A15 Ti3Ir [Pm-3n], Zr substituting for Ir, 1 in 8 by r2SCAN+D3(BJ)+SOC → density of states within about 0.4 eV of the Fermi level 1.220 states/eV per atom
triclinic Pd$_{5}$S$_{2}$ [P$\bar{1}$, no. 2] by vdW-DF3-opt1 → density of states within about 0.4 eV of the Fermi level 0.612 states/eV per atom
orthorhombic Ta$_{4}$GaGeC$_{2}$ [Amm2, no. 38] by PBEsol → density of states within about 0.4 eV of the Fermi level 0.386 states/eV per atom
tetragonal VRhNi$_{2}$ [P4/mmm, no. 123] by LDA → density of states within about 0.4 eV of the Fermi level 1.118 states/eV per atom
triclinic Nb$_{2}$W$_{2}$Se$_{7}$Te [P1, no. 1], point defect I$_{\mathrm{Se}}$ (site 3 of 7), 1 in 14 by HSE03 → density of states within about 0.4 eV of the Fermi level 0.330 states/eV per atom
orthorhombic Pd$_{3}$S [Cmcm, no. 63] by HISS → density of states within about 0.4 eV of the Fermi level 0.256 states/eV per atom
tetragonal MgScIr$_{4}$Ga$_{2}$ [P4/mmm, no. 123], point defect V$_{\mathrm{Mg}}^{0}$, 32-atom cell by MS1 → density of states within about 0.4 eV of the Fermi level 0.339 states/eV per atom
monoclinic CaAg$_{2}$Cu$_{9}$ [C2/m, no. 12] by HSEsol → density of states within about 0.4 eV of the Fermi level 0.259 states/eV per atom
BaNi4Au8 [I4/mmm], neutral B interstitial, 26-atom cell by r2SCAN+rVV10 → density of states within about 0.4 eV of the Fermi level 0.648 states/eV per atom
trigonal Cu$_{2}$Al$_{3}$ [P$\bar{3}$m1, no. 164], point defect Ga$_{\mathrm{Al}}$ (6-fold site), 1 in 18 by HSE06 → density of states within about 0.4 eV of the Fermi level 0.217 states/eV per atom
rhombohedral Sc$_{2}$AsO [R$\bar{3}$m, no. 166] by r2SCAN-L → density of states within about 0.4 eV of the Fermi level 0.391 states/eV per atom
orthorhombic TaIr [Pmma, no. 51], point defect Au$_{\mathrm{Ir}}$ (site 1 of 2), 1 in 12 by r2SCAN+rVV10 → density of states within about 0.4 eV of the Fermi level 0.700 states/eV per atom